Computed values

amorphous InGaZnO4 cooled from the melt at 3 K/ps, Ga atom (bonded to 5 O; 3.92 Å from the defect) (the higher in shift of 2 such) at interstitial H (charge -1; as H on metal; nearest metals Ga at 1.7 Å, Zn at 1.9 Å, Ga at 2.4 Å, Ga at 2.6 Å and Ga at 3.2 Å) by r²SCAN (remark: not checked against measurements; a learned potential made the glass; usually not the lowest form at this charge; without the cell's charged background, about 0.2 eV higher per unit of positive charge; with the core hole its sign may differ) => initial-state Ga 1s binding-energy shift (relative to its element's mean in the defect-free film) 0.18 eV, initial-state Ga 1s binding-energy shift (relative to the same atom without the defect) -0.06 eV